MnTa2(P2O7)3 [P21/c] by r²SCAN+U => electrons per atom (filled shells, Mn 3d) 5.1, band centre from the valence band top (filled shells, Mn 3d) -1.69 eV, electrons per atom (filled shells, Ta 5d) 2.3, band centre from the valence band top (filled shells, Ta 5d) -7.02 eV, electrons per atom (filled shells, P 3p) 1.0, band centre from the valence band top (filled shells, P 3p) -7.28 eV
CoCrPaO6 [P-1] by r²SCAN+U => electrons per atom (filled shells, Pa 5f) 1.5, band centre from the valence band top (filled shells, Pa 5f) -2.59 eV, electrons per atom (filled shells, O 2p) 4.7, band centre from the valence band top (filled shells, O 2p) -3.35 eV
Ca3AuAl3Sn2 [P-62m] by r²SCAN => electrons per atom (filled shells, Sn 5p) 3.6, band centre from the Fermi level (filled shells, Sn 5p) -2.35 eV
TlCuPuBr5 [C2/c] by r²SCAN+U => electrons per atom (filled shells, Pu 5f) 5.3, band centre from the valence band top (filled shells, Pu 5f) -1.39 eV, electrons per atom (filled shells, Br 4p) 5.4, band centre from the valence band top (filled shells, Br 4p) -3.09 eV
Sc4Co2RuGa [R-3m] by r²SCAN => electrons per atom (filled shells, Ga 4s) 1.3, band centre from the Fermi level (filled shells, Ga 4s) -6.55 eV, electrons per atom (filled shells, Ga 4p) 2.8, band centre from the Fermi level (filled shells, Ga 4p) -2.15 eV
V5CrRu2 [I4/mmm] by r²SCAN => electrons per atom (filled shells, V 3d) 3.9, band centre from the Fermi level (filled shells, V 3d) -2.01 eV, electrons per atom (filled shells, Cr 3d) 5.2, band centre from the Fermi level (filled shells, Cr 3d) -1.88 eV, electrons per atom (filled shells, Ru 4d) 7.3, band centre from the Fermi level (filled shells, Ru 4d) -3.32 eV
MgCr2Se4 [Fd-3m] by r²SCAN => electrons per atom (filled shells, Cr 3d) 4.7, band centre from the valence band top (filled shells, Cr 3d) -1.95 eV, electrons per atom (filled shells, Se 4p) 4.8, band centre from the valence band top (filled shells, Se 4p) -2.56 eV
MnPd5Ag2 [I4/mmm] by r²SCAN => electrons per atom (filled shells, Mn 3d) 5.4, band centre from the Fermi level (filled shells, Mn 3d) -2.93 eV, electrons per atom (filled shells, Pd 4d) 9.4, band centre from the Fermi level (filled shells, Pd 4d) -2.41 eV, electrons per atom (filled shells, Ag 4d) 9.8, band centre from the Fermi level (filled shells, Ag 4d) -4.40 eV
ZrRhZnAl [F-43m] by r²SCAN => electrons per atom (filled shells, Zr 4d) 3.4, band centre from the Fermi level (filled shells, Zr 4d) -2.35 eV, electrons per atom (filled shells, Rh 4d) 8.4, band centre from the Fermi level (filled shells, Rh 4d) -2.71 eV, electrons per atom (filled shells, Zn 3d) 9.9, band centre from the Fermi level (filled shells, Zn 3d) -7.69 eV
SrAu5Ga2 [Immm] by r²SCAN => electrons per atom (filled shells, Au 5d) 9.7, band centre from the Fermi level (filled shells, Au 5d) -4.61 eV, electrons per atom (filled shells, Ga 4s) 1.4, band centre from the Fermi level (filled shells, Ga 4s) -6.71 eV, electrons per atom (filled shells, Ga 4p) 2.5, band centre from the Fermi level (filled shells, Ga 4p) -3.43 eV
Sr2Pd3AgIn4 [P-4m2] by r²SCAN => electrons per atom (filled shells, In 5p) 2.3, band centre from the Fermi level (filled shells, In 5p) -2.37 eV
Cr3O(PO4)3 [P21/m] by r²SCAN+U => electrons per atom (filled shells, Cr 3d) 4.0, band centre from the Fermi level (filled shells, Cr 3d) -3.12 eV, electrons per atom (filled shells, P 3p) 1.0, band centre from the Fermi level (filled shells, P 3p) -5.84 eV, electrons per atom (filled shells, O 2p) 4.9, band centre from the Fermi level (filled shells, O 2p) -3.71 eV
YbAgSb [Pnma] by r²SCAN => electrons per atom (filled shells, Yb 5d) 1.8, electrons per atom (filled shells, Yb 4f) 13.8, band centre from the Fermi level (filled shells, Yb 4f) -0.24 eV, electrons per atom (filled shells, Ag 4d) 9.8, band centre from the Fermi level (filled shells, Ag 4d) -5.63 eV, electrons per atom (filled shells, Sb 5s) 1.4
ZrAu6In [Pmm2] by r²SCAN => electrons per atom (filled shells, In 5p) 2.5, band centre from the Fermi level (filled shells, In 5p) -4.34 eV
MgVSiO5 [P1] by r²SCAN+U => electrons per atom (filled shells, V 3d) 2.9, band centre from the valence band top (filled shells, V 3d) -3.60 eV, electrons per atom (filled shells, Si 3p) 0.9, band centre from the valence band top (filled shells, Si 3p) -5.52 eV, electrons per atom (filled shells, O 2p) 5.1, band centre from the valence band top (filled shells, O 2p) -3.93 eV
LaRhGeN [P4/nmm] by r²SCAN => electrons per atom (filled shells, Ge 4s) 1.2, band centre from the Fermi level (filled shells, Ge 4s) -9.12 eV, electrons per atom (filled shells, Ge 4p) 2.3, band centre from the Fermi level (filled shells, Ge 4p) -3.97 eV, electrons per atom (filled shells, N 2p) 4.0, band centre from the Fermi level (filled shells, N 2p) -3.43 eV